Calculated properties

HSE06 gives the N–N complex (NO–NO) in cubic Y₂O₃ (most stable geometry for each charge state) (remark: depends on the cell's size; the supercell may bias an open shell's anisotropy; its two charges lie on unlike sites or axes; not checked against measurements) a thermodynamic transition level ε(+4/+3) relative to the valence band maximum at a hydrostatic volumetric strain of -1.5% of 0.778 eV, a thermodynamic transition level ε(+4/+3) relative to the valence band maximum at a hydrostatic volumetric strain of +1.5% of 0.864 eV, a thermodynamic transition level +4/+3 above the valence band edge for -2% biaxial strain on (001), in the most stable defect orientation of 0.670 eV, a thermodynamic transition level +4/+3 above the valence band edge for +2% biaxial strain on (001), in the most stable defect orientation of 0.866 eV, a (+4/+3) charge transition level above the VBM at -1% strain under uniaxial stress along [110], most favorable defect orientation of 0.808 eV and a (+4/+3) charge transition level above the VBM at +1% strain under uniaxial stress along [110], most favorable defect orientation of 0.851 eV.

r2SCAN+rVV10 predicts that a free-standing (101) film of 5 cation layers cut from tetragonal (P42/nmc) HfO2 (indexed on a 3.6 × 3.6 × 5.2 Å cell, with 4 HF taken up on each face per 45 Å² cell) (remark: not checked against measurements; the bare film is only metastable; it may have no barrier to the lower form; only metastable) has a ΔE per adsorbed HF with respect to the clean film (negative when adsorption is favored) of -1.751 eV.